First-principles data

With rev-vdW-DF2, we obtain for Ru(CO)4* dissociation into Ru(CO)3* and CO* on O-precovered Ru(0001) (7.9 O/nm²) (periodic surface cell of 1.02 square nanometres) (remark: this method puts whole depositions too far uphill) a ΔE_r (each adsorbed species calculated separately) of -0.07 eV. Calculations on the surface reaction MoCl* + H* = Mo* + HCl* on the (321) facet of Mo with optB88-vdW//rev-vdW-DF2 (remark: this method puts whole depositions too far uphill) yield a ΔE_r (each adsorbed species calculated separately) of 2.72 eV.